DFT results

formula & symmetry & case & method & ionization energy [eV] \\
\hline
HfSiO4 & I41/amd & (110) surface, 11.6 Å film & PW91 & 7.97 \\